Calculated properties

According to optB86b-vdW on r2SCAN geometries, bismuth diffusing by the vacancy mechanism in gold dialuminide (AuAl₂) (space group Fm3̄m) (substitutional on the Al site, paired with an Al vacancy, chemical potentials limited by the elemental phases or spontaneous vacancy formation, competing compounds neglected) (remark: the same calculation in r2SCAN missed its lab check; an upper bound; diffusion in real samples may be far faster) has a diffusion activation energy at the equilibrium vacancy concentration under Au-rich conditions of 1.37 eV and a diffusion activation energy at the equilibrium vacancy concentration under Al-rich conditions of 2.03 eV. According to RPBE on r2SCAN geometries, Sc migration by the vacancy mechanism in V2AlC (space group P63/mmc) (on Al's site, paired with a vacancy of Al) (remark: the same calculation in r2SCAN missed its lab check; an upper bound; diffusion in real samples may be far faster) has an activation energy of diffusion with equilibrium vacancies, referenced to bulk Al of 3.49 eV. At the RPBE on r2SCAN geometries level, sodium diffusing by the vacancy mechanism in gold (Au) (space group Fm3̄m) (substitutional on the Au site, paired with V_Au) (remark: the same calculation in r2SCAN missed its lab check on differences between solutes) shows an E_a for diffusion, equilibrium c_v of 0.70 eV and a Q at fixed vacancy concentration of 0.42 eV. According to PBEsol on r2SCAN geometries, potassium diffusing by the vacancy mechanism in wolfram (W) (space group Im3̄m) (substitutional on the W site, paired with V_W) (remark: the same calculation in r2SCAN missed its lab check on differences between solutes) has an E_a for diffusion, equilibrium c_v of 4.63 eV and a Q at fixed vacancy concentration of 1.22 eV. At the optB86b-vdW on r2SCAN geometries level, Os migration by the vacancy mechanism in WSi2 (space group I4/mmm) (on W's site, paired with a vacancy of W, rich limits set by the pure elements or spontaneous vacancies, ignoring other compounds) (remark: the same calculation in r2SCAN missed its lab check; may not be converged with the cell's size; an upper bound; diffusion in real samples may be far faster) shows a diffusion activation energy at the equilibrium vacancy concentration under W-rich conditions of 9.17 eV and a diffusion activation energy at the equilibrium vacancy concentration under Si-rich conditions of 8.24 eV. At the RPBE on r2SCAN geometries level, rhodium diffusing by the vacancy mechanism in titanium(IV) carbide (TiC) (space group Fm3̄m) (substitutional on the C site, paired with a C vacancy, chemical potentials limited by the elemental phases or spontaneous vacancy formation, competing compounds neglected) (remark: the same calculation in r2SCAN missed its lab check; diffusion in real samples may be far faster) shows a diffusion activation energy at the equilibrium vacancy concentration under Ti-rich conditions of 1.88 eV and a diffusion activation energy at the equilibrium vacancy concentration under C-rich conditions of 2.38 eV. At the DFT-r2SCAN level, Pd migration by the vacancy mechanism in Ta2AlC (space group P63/mmc) (on Al's site, paired with a vacancy of Al) (remark: this method missed its lab check; diffusion in real samples may be far faster) shows an activation energy of diffusion with equilibrium vacancies, referenced to bulk Al of 3.83 eV. At the PBEsol on r2SCAN geometries level, chromium diffusing by the vacancy mechanism in tantalum(III) nitride (TaN) (space group P6̄2m) (substitutional on the Ta site, paired with a Ta vacancy, chemical potentials limited by the elemental phases or spontaneous vacancy formation, competing compounds neglected) (remark: the same calculation in r2SCAN missed its lab check; may not be converged with the cell's size; diffusion in real samples may be far faster) shows a diffusion activation energy at the equilibrium vacancy concentration under Ta-rich conditions of 7.43 eV and a diffusion activation energy at the equilibrium vacancy concentration under N-rich conditions of 4.75 eV. At the DFT-r2SCAN level, tin diffusing by the vacancy mechanism in Ti₂AlC (space group P6₃/mmc) (substitutional on the Al site, paired with V_Al) (remark: this method missed its lab check; diffusion in real samples may be far faster) shows an activation energy of diffusion with equilibrium vacancies, referenced to bulk Al of 3.77 eV. At the PBEsol on r2SCAN geometries level, lanthanum diffusing by the vacancy mechanism in copper (Cu) (space group Fm3̄m) (substitutional on the Cu site, paired with V_Cu) (remark: the same calculation in r2SCAN missed its lab check on differences between solutes) shows an E_a for diffusion, equilibrium c_v of 1.22 eV and a Q at fixed vacancy concentration of -0.03 eV. According to optB86b-vdW on r2SCAN geometries, manganese diffusing by the vacancy mechanism in TiTaN₂ (space group I4₁/amd) (alloy with ordered site occupancy, diffusing atom at a N lattice site, forming a pair with a missing N atom) (remark: the same calculation in r2SCAN missed its lab check; a lower path may be missing; diffusion in real samples may be far faster) has an E_a for diffusion, equilibrium c_v, vs. N₂ of 4.05 eV. At the PBEsol on r2SCAN geometries level, Ta migration by the vacancy mechanism in Ru2Al3 (space group I4/mmm) (starting from Ta on Ru's site and a vacancy of Ru, whose lowest pair has Ta moved to Al's site, rich limits set by the pure elements or spontaneous vacancies, ignoring other compounds) (remark: the same calculation in r2SCAN missed its lab check; an upper bound; diffusion in real samples may be far faster) shows a diffusion activation energy at the equilibrium vacancy concentration under Ru-rich conditions of 5.53 eV and a diffusion activation energy at the equilibrium vacancy concentration under Al-rich conditions of 3.86 eV. According to RPBE on r2SCAN geometries, silver diffusing by the vacancy mechanism in iridium monosilicide (IrSi) (space group Pnma) (Ir-site species + V_Ir pair, cell setting b < a < c, chemical-potential range cut off by elemental precipitation or spontaneous vacancies, stability against other compounds not imposed) (remark: the same calculation in r2SCAN missed its lab check; an upper bound; diffusion in real samples may be far faster) has a diffusion activation energy at the equilibrium vacancy concentration under Ir-rich conditions of 4.52 eV and a diffusion activation energy at the equilibrium vacancy concentration under Si-rich conditions of 3.19 eV. At the DFT-r2SCAN level, Ti migration by the vacancy mechanism in RhAl (space group Pm-3m) (on Rh's site, paired with a vacancy of Rh, rich limits set by the pure elements or spontaneous vacancies, ignoring other compounds) (remark: this method missed its lab check; an upper bound; diffusion in real samples may be far faster) shows a diffusion activation energy at the equilibrium vacancy concentration under Rh-rich conditions of 5.30 eV and a diffusion activation energy at the equilibrium vacancy concentration under Al-rich conditions of 3.51 eV. According to RPBE on r2SCAN geometries, niobium diffusing by the vacancy mechanism in zirconium boride (ZrB₂) (space group P6/mmm) (substitutional on the Zr site, paired with a Zr vacancy, chemical potentials limited by the elemental phases or spontaneous vacancy formation, competing compounds neglected) (remark: the same calculation in r2SCAN missed its lab check; may not be converged with the cell's size; diffusion in real samples may be far faster) has a diffusion activation energy at the equilibrium vacancy concentration under Zr-rich conditions of 11.18 eV and a diffusion activation energy at the equilibrium vacancy concentration under B-rich conditions of 8.20 eV. At the PBEsol on r2SCAN geometries level, vanadium diffusing by the vacancy mechanism in molybdenum monophosphide (MoP) (space group P6̄m2) (substitutional on the Mo site, paired with a Mo vacancy, chemical potentials limited by the elemental phases or spontaneous vacancy formation, competing compounds neglected) (remark: the same calculation in r2SCAN missed its lab check; diffusion in real samples may be far faster) shows a diffusion activation energy at the equilibrium vacancy concentration under Mo-rich conditions of 6.53 eV and a diffusion activation energy at the equilibrium vacancy concentration under P-rich conditions of 5.00 eV. According to PBEsol on r2SCAN geometries, osmium diffusing by the vacancy mechanism in titanium trialuminide (TiAl₃) (space group I4/mmm) (Os_Al + V_Al start, lowest-energy pair with Os on the Ti site, rich limits from the elemental phases or spontaneous vacancy formation, competing phases ignored) (remark: the same calculation in r2SCAN missed its lab check; diffusion in real samples may be far faster) has a diffusion activation energy at the equilibrium vacancy concentration under Ti-rich conditions of 2.91 eV and a diffusion activation energy at the equilibrium vacancy concentration under Al-rich conditions of 3.45 eV. At the RPBE on r2SCAN geometries level, Mo migration by the vacancy mechanism in ScAl (space group Pm-3m) (starting from Mo on Sc's site and a vacancy of Sc, whose lowest pair has Mo moved to Al's site, rich limits set by the pure elements or spontaneous vacancies, ignoring other compounds) (remark: the same calculation in r2SCAN missed its lab check; the whole cell distorts, so it may depend on the cell's size; diffusion in real samples may be far faster) shows a diffusion activation energy at the equilibrium vacancy concentration under Sc-rich conditions of 2.21 eV and a diffusion activation energy at the equilibrium vacancy concentration under Al-rich conditions of 1.34 eV. According to DFT-r2SCAN, hafnium diffusing by the vacancy mechanism in zirconium(IV) carbide (ZrC) (space group Fm3̄m) (substitutional on the Zr site, paired with a Zr vacancy, chemical potentials limited by the elemental phases or spontaneous vacancy formation, competing compounds neglected) (remark: this method missed its lab check; a lower resting form isn't counted; a lower path may be missing; diffusion in real samples may be far faster) has a diffusion activation energy at the equilibrium vacancy concentration under Zr-rich conditions of 12.35 eV and a diffusion activation energy at the equilibrium vacancy concentration under C-rich conditions of 11.20 eV. According to DFT-r2SCAN, bismuth diffusing by the vacancy mechanism in iridium (Ir) (space group Fm3̄m) (substitutional on the Ir site, paired with V_Ir) (remark: this method missed its lab check on differences between solutes) has an E_a for diffusion, equilibrium c_v of 3.47 eV and a Q at fixed vacancy concentration of 1.82 eV. According to optB86b-vdW on r2SCAN geometries, lanthanum diffusing by the vacancy mechanism in tungsten monocarbide (WC) (space group P6̄m2) (substitutional on the W site, paired with a W vacancy, chemical potentials limited by the elemental phases or spontaneous vacancy formation, competing compounds neglected) (remark: the same calculation in r2SCAN missed its lab check; may not be converged with the cell's size; diffusion in real samples may be far faster) has a diffusion activation energy at the equilibrium vacancy concentration under W-rich conditions of 9.15 eV and a diffusion activation energy at the equilibrium vacancy concentration under C-rich conditions of 8.66 eV. According to optB86b-vdW on r2SCAN geometries, magnesium diffusing by the vacancy mechanism in RuTi (space group Pm3̄m) (substitutional on the Ru site, paired with a Ru vacancy, chemical potentials limited by the elemental phases or spontaneous vacancy formation, competing compounds neglected) (remark: the same calculation in r2SCAN missed its lab check; an upper bound; diffusion in real samples may be far faster) has a diffusion activation energy at the equilibrium vacancy concentration under Ru-rich conditions of 6.66 eV and a diffusion activation energy at the equilibrium vacancy concentration under Ti-rich conditions of 5.13 eV. According to PBEsol on r2SCAN geometries, Cu migration by the vacancy mechanism in NbAl3 (space group I4/mmm) (on Al's site, paired with a vacancy of Al, rich limits set by the pure elements or spontaneous vacancies, ignoring other compounds) (remark: the same calculation in r2SCAN missed its lab check; diffusion in real samples may be far faster) has a diffusion activation energy at the equilibrium vacancy concentration under Nb-rich conditions of 3.39 eV and a diffusion activation energy at the equilibrium vacancy concentration under Al-rich conditions of 3.96 eV. At the optB86b-vdW on r2SCAN geometries level, copper diffusing by the vacancy mechanism in platinum dialuminide (PtAl₂) (space group Fm3̄m) (substitutional on the Al site, paired with an Al vacancy, chemical potentials limited by the elemental phases or spontaneous vacancy formation, competing compounds neglected) (remark: the same calculation in r2SCAN missed its lab check; diffusion in real samples may be far faster) shows a diffusion activation energy at the equilibrium vacancy concentration under Pt-rich conditions of 1.88 eV and a diffusion activation energy at the equilibrium vacancy concentration under Al-rich conditions of 3.20 eV.